Calculated properties

[HSE06 ΔSCF on r2SCAN+rVV10 geometries] Ge(100)-(2×1), with one H on each dimer atom, Ga atom (in C2H6Ga; bonded to 2 C, and to Ge of the surface) of reacted GaMe3 (split into C2H6Ga (on Ge) and CH3 (on Ge)), coverage 0.78 per nm² (remark: its lab check passed, but had no case like this; its calibration, in a metal, may not carry over; other products may be lower): binding energy Eb of the gallium 2p3/2 level with respect to the vacuum level of the surface without adsorbates (calibrated to one measured line) = 1121.93 eV
[HSE06 ΔSCF on r2SCAN+rVV10 geometries] bare β-Ga2O3(010), surface Ga atom (bonded to 4 O; level with the adsorbate-free surface's top heavy atom; one of 2 alike) beside intact adsorbed acetic acid, coverage 0.73 per nm² (remark: its lab check passed, but had no case like this; the surface is metastable, as it has a lower form; its calibration, in a metal, may not carry over; at best metastable, as a reacted form is lower; a bond of the surface opens): binding energy Eb of the gallium 2p3/2 level with respect to the vacuum level of the surface without adsorbates (calibrated to one measured line) = 1123.22 eV
[PBEsol ΔSCF on r2SCAN+rVV10 geometries] uncovered (110) face of tantalum, Ga atom (in CH3Ga; bonded to C, and to 3 Ta of the surface) of reacted GaMe3 (split into CH3Ga (on Ta) and 2 × CH3 (on Ta)), adsorbate coverage of 0.81 per nm² (remark: its lab check passed, but had no case like this; its calibration, in a metal, may not carry over; other products may be lower): Ga 2p3/2 BE (vs. EF, one-point calibration to experiment) = 1116.02 eV
[PBEsol ΔSCF on r2SCAN+rVV10 geometries] bare GaN(10-10), surface Ga atom (bonded to 3 N, and to N of the adsorbate; 0.1 Å below the adsorbate-free surface's top heavy atom; one of 2 alike) beside intact adsorbed N2H4, coverage 1.01 per nm² (remark: its lab check passed, but had no case like this; its calibration, in a metal, may not carry over): binding energy Eb of the gallium 2p3/2 level with respect to the vacuum level of the surface without adsorbates (calibrated to one measured line) = 1121.87 eV